First-principles data

DFT (PBE) gives Co2RhNiP2 (space group P-62m) (+1% uniaxial strain along [0001]) a V/N of 11.7 Å^3/atom.